I6K2Ru (Fm-3m); SCAN+rVV10 (remark: doubtful: it includes the strain energy of another functional's geometry); formation energy -0.98 eV/atom
BiInS2 (C2/m); GGA-PBEsol; density of states within about 0.2 eV of the Fermi level 0.144 states/eV per atom